Computed values

Crystal  Symmetry  Case  Theory  Result
CsK₃Cl₈F₄  #139  -  CAM-B3LYP  computed smallest direct gap 7.506 eV
Bi₃S₃O₂  #139  at 3 GPa  HSE06+D3  computed band-gap energy 0.59 eV